Q: What does DFT (r2SCAN) give for Ca on Ga's site next to interstitial Be in wurtzite GaN (space group P63mc) (charge +1, C1 but nearly Cs symmetry) (remark: further local modes may be missing)?
A: The bond length Be-N (the shortest at the defect) is 1.586 Å and the net spin moment is 0 μB.